Crystal  Symmetry  System  Functional  Remark  Electron affinity χ [eV]  expt.
zinc-blende gallium antimonide  -  (110)-oriented surface, 8.8 Å film  DFT-HSE06  -  3.72  electron affinity = 4.06 eV (single crystal, (110) face, photoelectric threshold minus gap)
AgTaS3  Cmcm  (110)-oriented surface, 6.6 Å film  DFT-PBE  -  4.97  -
Al2InGaTeSe3  -  2D form  DFT (LDA)  doubtful  4.15  -
NaYF4 (sodium yttrium fluoride)  R-3m  (11-20)-oriented surface, 7.9 Å film  DFT-PBE  -  1.53  -